First-principles data

According to B3LYP-D4/C-PCM with 12 explicit outer waters, [CuF(H2O)3] in water (tetrahedral, singlet) has a d_avg(Cu–F) of 2.228 angstrom, an average Cu–O_w bond distance of 2.125 angstrom, a number of hydrogen bonds donated to outer-sphere water molecules of 6 and a number of hydrogen bonds donated to the solute by outer-shell water molecules of 5.

According to B3LYP-D4/C-PCM with 12 explicit outer waters, [CuF(OH)(H2O)3] in water (square pyramidal, doublet) has a d_avg(Cu–F) of 1.949 angstrom, an average Cu–OH bond length of 1.932 angstrom, an average Cu–O_w bond distance of 2.151 angstrom, a number of hydrogen bonds donated to outer-sphere water molecules of 6 and a number of hydrogen bonds donated to the solute by outer-shell water molecules of 6.